Ca2NbN3 in C2/c, (110) surface, 10.8 Å film
functional: GGA-PBEsol
calculated energy band gap: 1.21 eV

SbH4I in P4/nmm
functional: r²SCAN+D3(BJ)
bulk modulus: 16 GPa

Na2CdCl4 in Cmmm
functional: GGA-PBEsol
heat of formation: -1.54 eV/atom

Au14CuGe in Amm2
functional: DFT-LDA
average DOS within approximately ±0.4 eV of the Fermi level: 0.319 states/eV per atom